DFT results

| crystal | space group | system | functional | calculated E_gap [eV] |
|---|---|---|---|---|
| C18H22Al2O4Se2 | P-1 | - | HSE06+D3 | 4.9 |
| SrWO4 | P2/c | -1.5% uniaxial strain along [001] | mBEEF | 3.6 |